Computed values

crystal  symmetry  system  theory  result
Fe2CO  R-3m  spins alternating (11-20) planes  DFT (PBEsol)  average DOS within approximately ±0.4 eV of the Fermi level 0.801 states/eV per atom; maximum local spin moment 1.697 Bohr magnetons
ordered Si0.75Ge0.25O2  C2  +1.12% shear strain between [010] and [001]  DFT (PBEsol)  reciprocal of the direction-averaged inverse hole effective mass 2.401 m_0; strain energy 0.319 meV/atom; stress in shear 0.627 GPa
AlW2C  P6_3/mmc  -  WC  average DOS within approximately ±0.2 eV of the Fermi level 0.650 states/eV per atom
TiSnMg2O6  P4/mmm  -  DFT (PBEsol)  calculated lowest direct band-gap energy E_dir 2.119 eV